Computed values

1. TiSi2 [Fddd], O migration by the interstitial mechanism, with a the shortest axis and c the longest, in the fastest direction, along [100]: r2SCAN+rVV10 + harmonic transition-state theory on rescaled r2SCAN geometries and vibrations (remark: not checked against measurements; reaching this path from the most stable site may cost more) log₁₀[D(100 °C)/(m² s⁻¹)] -13.7, log₁₀[D(400 °C)/(m² s⁻¹)] -10.5, log₁₀[D(800 °C)/(m² s⁻¹)] -9.1, diffusion activation energy Q (from the slope of the Arrhenius plot at 400 °C) 0.52 eV, log10 of the diffusion pre-exponential factor D_0 (m²/s) at 400 °C -6.6